| formula | space group | case | functional | remark | a$_{iso}$(¹⁷O) [MHz] | anisotropic part b of the ¹⁷O hyperfine interaction (A∥ = a$_{iso}$ + 2b) [MHz] |
|---|---|---|---|---|---|---|
| monoclinic HfO2 | P21/c | Nb on Hf's site next to Zr on Hf's site, charge -1, spin 1, about C1 symmetry, nucleus: O with 3 Hf at 2.12 to 2.23 Å and 1 Nb at 2.22 Å, 2.22 Å from the atom with the most spin | r2SCAN on HSE06 geometries | in a test radical the isotropic part was over 25% off the all-electron value | -2.21 | -2.15 |